Simulation summary

formula, symmetry, case, method, conduction-electron plasma energy [eV]
AgSe, "F-43m, #216", "wavelength: 633, thickness: 10", "r2SCAN, from the optical spectrum", 5.15
Mg14Ti7O12N9, "P-3m1, #164", "wavelength: 555, thickness: 200", "PBEsol, from the optical spectrum", 2.79